DFT results

1. a free-standing (-111) film of 5 cation layers cut from monoclinic (P21/c) HfO2, with 4 × (O added as a peroxide) on each face per 44 Å² cell: r2SCAN+rVV10 (remark: the same calculation in HSE06 missed its lab check; the k-mesh can miss a band edge) bulk-referenced ionization potential (average of the two surfaces) 8.95 eV
2. slab model of the tetragonal ZrO2 (100) surface (P42/nmc, free-standing, 8 cation layers), indexed on a 3.6 × 3.6 × 5.2 Å cell, at +1.5% biaxial strain, bare: r2SCAN+rVV10 (remark: the same calculation in HSE06 missed its lab check; it may have no barrier to the lower form; only metastable; the k-mesh can miss a band edge) bulk-referenced ionization potential (average of the two surfaces) 7.00 eV